r2SCAN run on tetragonal CuNi6Ir in #123, Pt_Ni defect (next to 4 Ir and 8 Ni), substituted fraction x = 1/24 (remark: doubtful) finished: net spin magnetic moment per cell = 19.04 μB